First-principles data

At the rVV10 level, C8H20AuF6N4P in C2/m (at 1 GPa) (remark: doubtful) shows a m_h* (harmonic average over directions) of 3.139 m0.
At the PBEsol level, ordered Hf0.5Zr0.5Mo2O8 in C2, #5 (under an applied pressure of 10 GPa) shows a m_h* (harmonic average over directions) of 1.769 m0.
At the r2SCAN level, BeMg3S2Se2 in R3m shows a m_h* (harmonic average over directions) of 0.643 m0.
According to LAK, orthorhombic tin monosulfide in Pnma, #62 (-1.6% (001) biaxial strain) has a m_h* (harmonic average over directions) of 0.728 m0. When unstrained SnS (orthorhombic, Pnma) is measured, the hole mass is 0.95 m_e (density-of-states).
At the LDA level, Cd2Si2Sb3P in C2 shows a m_h* (harmonic average over directions) of 0.087 m0.
According to HLE17, thortveitite (scandium disilicate) in C2/m, #12 (under an applied pressure of 7.5 GPa) (remark: doubtful) has a m_h* (harmonic average over directions) of 3.495 m0.
According to mBJ, BaCaZr2O6 in Amm2 (on the lattice of BaCaTi2O6) has a m_h* (harmonic average over directions) of 1.504 m0.
At the mTASK level, PNO in Cc, #9 shows a m_h* (harmonic average over directions) of 1.289 m0.
According to HSE06, Ge2H12B2N2 in P21/c, #14 (remark: doubtful) has a m_h* (harmonic average over directions) of 1.995 m0.
At the GLLB-SC level, 2H-ScCuO2 in P63/mmc (+0.75% uniaxial strain along [0001]) (remark: doubtful) shows a m_h* (harmonic average over directions) of 5.127 m0.
According to r2SCAN, PtS in P42/mmc (+0.75% biaxial strain in the (001) plane) (remark: doubtful) has a m_h* (harmonic average over directions) of 0.460 m0.
At the rVV10 level, CB4Cl6O in R3m (at 1 GPa) (remark: doubtful) shows a m_h* (harmonic average over directions) of 5.351 m0.
According to PBEsol, MgZn2WN4 in I-42m, #121 (remark: doubtful) has a m_h* (harmonic average over directions) of 0.881 m0.
At the SG4 level, PbZnTe2 in R3m (+1% biaxial strain in the (0001) plane) shows a m_h* (harmonic average over directions) of 0.413 m0.
At the PBEsol level, ordered RbTa0.5Nb0.5O3 in Imm2, #44 (shear strain of +1.12% between the [010] and [100] directions) (remark: doubtful) shows a m_h* (harmonic average over directions) of 1.581 m0.
At the PBEsol level, magnesium acetylide in P42/mnm, #136 (+1.5% (110) biaxial strain) (remark: doubtful) shows a m_h* (harmonic average over directions) of 1.515 m0.